[r²SCAN+rVV10] Ca3AlGa2Si2TaO14 (C2) (remark: doubtful: it includes the strain energy of another functional's geometry): energy relative to the composition-weighted average of Ca3Ga3Si2TaO14 and Ca3Al3Si2TaO14 in their P321 forms = 0.358 meV per atom